compound, space group, functional, remark, electron effective mass m* [m0]
magnesium indium niobium oxide Mg2InNbO6, "R3, No. 146", HSE, -, 1.13
Rb3Al2GaBi3H3, "R3, No. 146", r²SCAN, -, 0.05
Na2WO2F4, C2/m, r2SCAN+D3(BJ), doubtful, 6.11
AgAlSiO4, "I-4, No. 82", TASK, -, 0.51
Y2Se2Te, P-3m1, r²SCAN, -, 0.44
zinc lead mercury sulfide ZnPb2HgS4, "P-42m, No. 111", DFT-LDA, -, 0.31
Mg-Ti-Rh-Ga compound MgTiRhGa, "F-43m, No. 216", WC, -, 1.58
Ba2Ag2SeTeF2, "P4mm, No. 99", optB88-vdW, -, 0.27
potassium aluminum sulfide KAlS3, "Cmc21, No. 36", DFT-LDA, -, 0.30
rubidium gold iodide Rb2AuI, "R-3m, No. 166", r²SCAN, -, 0.52
magnesium beryllium zinc sulfide Mg2BeZnS4, "R3m, No. 160", GGA-PBEsol, -, 0.26
AsSI, C2/m, HSE06+D3(BJ), -, 0.22
CsBeSb, P-6m2, HSE, doubtful, 0.37
rubidium iron fluoride RbFeF6, "R-3m, No. 166", GGA-PBEsol, doubtful, 5.63
ZrSn2S4Se2, "Cm, No. 8", r2SCAN+D3(BJ), -, 0.64
cesium tantalum niobium oxide Cs2TaNbO6, "R3m, No. 160", DFT-LDA, -, 1.16